First-principles data

r²SCAN run on zincblende indium(III) phosphide, antisite P on the In sublattice adjacent to antisite P on the In sublattice, charge -2, atom: P with 3 In at 2.52 to 2.53 Å, 2.2 Å from the defect finished: net Bader charge on P in the ground state = -0.68 e, P Bader charge variation ΔQ with respect to the perfect lattice = 0.14 e